* Ga2 In1 N3 [Imm2, no. 44]: GW (G₀W₀@PBEsol) calculated smallest direct gap 1.227 eV
* ordered Mg₁.₅Zn₁.₅WN₄ [Pm, no. 6], (001) biaxial strain, ε = +1.5%: PBEsol hole mass (harmonic mean over directions) 1.316 m_e, energy relative to the unstrained cell 3.794 meV/atom, mean in-plane stress, positive in tension 3.342 GPa
* Ag1 Cu1 Sn1 [P3m1, no. 156], constrained to the AgCuAl lattice: r²SCAN+rVV10 (remark: doubtful) mean Fermi velocity 10.96 10⁵ m/s
* Ta3NbC4 [C2/m], +1% biaxial strain in the (001) plane: PET-OMAD-S (machine-learned potential) volume 11 Å³/atom
* Au1 Mg1 [P6₃/mmc, no. 194]: LAK density of states within about 0.2 eV of the Fermi level 0.284 states/eV per atom, mean Fermi velocity 10.32 10⁵ m/s
* C [Fd-3m], +3% biaxial strain in the (110) plane, other dimensions held: GFN1-xTB (tight binding) lowest optical phonon at the zone centre (negative if imaginary) 1215 cm⁻¹
* Mo2 Ta1 Ti1 [P4/mmm, no. 123]: r2SCAN (remark: doubtful: it includes the strain energy of another functional's geometry) formation energy -0.1 eV/atom
* dhcp Al [P6₃/mmc, no. 194], (0001) biaxial strain, ε = +3%: r2SCAN density of states within about 0.2 eV of the Fermi level 0.377 states/eV per atom, mean Fermi velocity 13.56 10⁵ m/s, energy relative to the unstrained cell 14.43 meV/atom, mean in-plane stress, positive in tension 3.891 GPa
* ordered WSe₀.₅Te₁.₅ [P3m1, no. 156]: GW (G₀W₀@PBE) (remark: doubtful) calculated smallest direct gap 1.337 eV
* MnFePtPd [Pmmm], at 2.5 GPa: PBEsol volume 13 Å³/atom
* O8 V1 Zr3 [Pm3̄m, no. 221], at 2 GPa: HSE06 net magnetic moment 0.1 μB/atom
* B4N3P [Cm], -1.5% biaxial strain in the (001) plane: PBEsol static dielectric constant 9
* Au1 I1 Te2 [Pmma, no. 51], under uniaxial strain of -2.4% in the [010] direction: SCAN (remark: doubtful) density of states within about 0.2 eV of the Fermi level 0.069 states/eV per atom
* Pb2ZrTiO6 [Pmm2], at 5 GPa: r2SCAN longest distance from Zr to its first shell of neighbours 2.220 Å, change in volume -3.957 %
* Hf2 Se6 Zr1 [P3̄1m, no. 162], at 3 GPa: r²SCAN+rVV10 lowest optical phonon at the zone centre (negative if imaginary) 61.89 cm⁻¹
* Mn3 O6 Rb4 [P1̄, no. 2]: PBE+U largest spin moment on one atom 3.720 μB